## beta-Ga2O3 (C2/m), substitutional cadmium impurity at the gallium site (Cd_{Ga}), minimum-energy configuration at every charge state
DFT-r2SCAN results
remark: not checked against measurements
(+/0) defect level above the top of the valence band: 0.05 eV
dε(+1/0)/dP, referenced to the VBM: 10 meV/GPa
d[E_C − ε(+1/0)]/dP: 35 meV/GPa